Formula  Space group  Case  Theory  Remark  Result
ordered InSbS₁.₅Te₁.₅  R3m  -  LDA  -  formation energy -0.35 eV per atom
BaMgAu  P31m  neutral Mg-on-Ba antisite, 27-atom cell  PBEsol  -  density of states within about 0.4 eV of the Fermi level 0.629 states/eV per atom
Rh₆Zn₅B  Immm  (001) slab, 18.4 Å film  AM05  doubtful  work function 4.31 eV
Cs₂IrFCl₅  I4mm  (100) slab, 14.2 Å film  SevenNet-0 (machine-learned potential)  -  surface energy 0.08 J/m²
Mg₄In₃Ga₂  C2/m  (001) slab, 8.9 Å film  vdW-DF-C09  -  work function 4.08 eV
LaSc₂In₃  P4/mmm  Ti incorporated on the Sc sublattice, 1 in 8  PBEsol  -  substitution energy 0.95 eV
La₃Pt₂Si₄  C2/m  (110) slab, 7.8 Å film  r2SCAN+SOC  -  density of states within about 0.2 eV of the Fermi level 0.586 states/eV per atom
MgSeO4  I-4  (100) surface, 13.5 Å film  PBEsol  -  electron affinity 5.01 eV